Simulation summary

formula; case; functional; remark; result
Si0.5Ge0.5(100)-(2×1), with one H on each dimer atom, then modified (H replaced by F: 0.8 per nm²); recoil ejection of F from the surface, 6.773 eV F recoil perpendicular to and away from the surface, site 0.06 Å below the outermost atom, 1 F–Si surface bond, cell area 1.22 nm², 0 K, one run; r2SCAN molecular dynamics; -; "rise in potential energy 6.77 fs into the simulation 1.50 eV; rise in potential energy 14.83 fs into the simulation 3.11 eV; rise in potential energy 23.83 fs into the simulation 4.18 eV; rise in potential energy 35.83 fs into the simulation 5.02 eV; rise in potential energy 49.33 fs into the simulation 5.46 eV; rise in potential energy 64.33 fs into the simulation 5.56 eV"
bare Pt(111); one impact of a neutral 6.8 eV Xe atom, incident at 45° from the normal, on a line that passes 0.89 Å from Pt at the top and 1.11 Å from Pt at the top, slab at 0 K, depths below the host's highest atom, negative above it; r2SCAN molecular dynamics; one trajectory, not a mean; rise in potential energy 357.9 fs into the simulation 1.24 eV
graphite(0001); one impact of a neutral 48 eV Ar atom, incident along the normal, aimed at a point 0.1 Å from the highest C atom, on a line that passes 0.10 Å from C at the top and 1.36 Å from C at the top, slab at 0 K, depths below the host's highest atom, negative above it; r2SCAN molecular dynamics; one trajectory, not a mean; "rise in potential energy 39.2 fs into the simulation 30.20 eV; rise in potential energy 75 fs into the simulation 28.23 eV; rise in potential energy 88.9 fs into the simulation 22.30 eV; rise in potential energy 102.8 fs into the simulation 23.13 eV; rise in potential energy 128.6 fs into the simulation 19.86 eV; rise in potential energy 140.9 fs into the simulation 13.75 eV"
fluorinated MgO(111), with 13.1 bridging F per nm²; recoil ejection of MgF from the surface, kick along the outward normal to the group MgF as a whole with ligands that it shared with its neighbours, which has 3 Mg-O, 2 Mg-F and 2 F-Mg bonds to the surface and whose Mg lies 0.96 Å below the highest atom, 0.91 nm² cell at 0 K, one trajectory after a recoil of 14.01 eV; r2SCAN molecular dynamics; -; "rise in potential energy 56 fs into the simulation 7.69 eV; rise in potential energy 68.31 fs into the simulation 8.63 eV; rise in potential energy 80.33 fs into the simulation 9.39 eV; rise in potential energy 95.18 fs into the simulation 10.06 eV; rise in potential energy 113.89 fs into the simulation 10.51 eV"